Simulation summary

compound & space group & system & theory & remark & result \\
\hline
rhombohedral Ag2Al2Co & No. 160 & (11-20) slab, 7.0 Å film & HSE06 & doubtful: it includes the strain energy of another functional's geometry & specific surface energy 0.99 J/m2 \\
hexagonal N2SZr3 & No. 194 & N_i×, 48-atom cell, from the pure elements & r2SCAN & - & defect formation enthalpy ΔHf 1.86 eV \\
trigonal KRhSe2 & No. 164 & (10-10) slab, 9.9 Å film & r2SCAN & - & conduction band minimum below the vacuum level 3.72 eV \\
tetragonal MnSnTe4Tl2 & No. 121 & Te_Sn×, 32-atom cell & LDA & not the ground state & total spin magnetic moment of the cell 20 Bohr magnetons; highest spin moment of any atom 4.638 Bohr magnetons \\
L12 Ni3Fe & Pm-3m & Ga substituting for Ni, 1 in 24 & r2SCAN & - & a-axis lattice constant 3.524 Å; average distance from the dopant site to its 12 nearest neighbors 2.522 Å; relative change in volume per atom 0.865 % \\
half-Heusler GePtTi & No. 216 & Rh_Ti, 1 in 8 & MACE-MPA-0+D3(BJ) (machine-learned potential) & - & substitution energy 2.58 eV \\
MnGe2 & I4/mcm & - & PBEsol+DMFT & - & largest persistent d-electron local moment in the paramagnet 1.485 Bohr magnetons; instantaneous d-shell moment (maximum over sites) 2.376 Bohr magnetons \\
tetragonal Ag2MgSiTe4 & No. 121 & (100) slab, 15.7 Å film & SCAN & doubtful: it includes the strain energy of another functional's geometry & specific surface energy 0.47 J/m2 \\